crystal, case, theory, remark, result
single Au atom adsorbed on a suspended 2H-MoSe₂ monolayer, -, dielectric-dependent range-separated hybrid r²SCAN, such values missed their lab check, transition level above valence band (+1/0) 0.56 eV; transition level below conduction band (+1/0) 1.87 eV; transition level relative to the vacuum level (+1/0) -5.42 eV; transition level above valence band (0/-1) 1.87 eV; transition level below conduction band (0/-1) 0.57 eV; transition level relative to the vacuum level (0/-1) -4.12 eV
sapphire (aluminum oxide), "substitutional Br on the O site, overall spin moment 1 μB when the defect charge is +2, 0 μB when it is +1, metastable arrangement when it is +1", HISS, one charge is never the lowest (negative U); this method missed its lab check, transition level above valence band (+2/+1) 1.51 eV; transition level below conduction band (+2/+1) 7.93 eV
one excess Ge atom in hydrogenated a-SiN at 20 at.% H, "ensemble mean over amorphous models, lowest-energy site in each", DD-PBE0 on r²SCAN geometries, not checked against measurements; the glass is a bond-switching model; the guest binds to a flaw of the glass in some cells, transition level above valence band (+2/0) 2.46 eV
a-In-Ga-O (In:Ga = 3:1) containing an O_i defect, "at a site where it rests at charge 0 as a peroxide ion, with O bonded to In at 2.18 Å, In at 2.20 Å, In at 2.37 Å, and O bonded to Ga at 2.14 Å, In at 2.19 Å", HSE06, "a learned potential made the glass; not checked against measurements, and a related check on crystals missed; one site in one model", transition level above valence band (0/-2) 1.80 eV